Computed values

1. BiAsSe (space group Pnma), (110) surface, 3.5 Å film: r2SCAN+D3(BJ)-ATM+SOC ionization energy 5.14 eV
2. CdMgSeTe (space group R3m, #160), (11-20) facet, film thickness 4.4 Å: HISS+SOC ionization energy 6.58 eV
3. SnZnBa (space group P63/mmc, #194), (11-20) facet, film thickness 9.3 Å: r2SCAN+SOC ionization energy 3.18 eV
4. GaIn2ScN4 (space group Cm, #8), (0 1 0) facet, film thickness 6.4 Å: DFT-HSE06 ionization energy 4.88 eV
5. Pt4S3Se5, ultrathin sheet: DFT-HSE06 (remark: doubtful) ionization energy 6.25 eV
6. WO2Cl2 (space group Cc), sheet, 2 layers: HSE12s ionization energy 9.16 eV
7. KHgSe, (001) film, about 7 Å thick (on the ordered crystal's own axes): DFT-PBEsol ionization energy 3.34 eV
8. SrSbS2I (space group P21/m, #11), (1 1 0) facet, film thickness 8.4 Å: DFT-PBEsol ionization energy 5.94 eV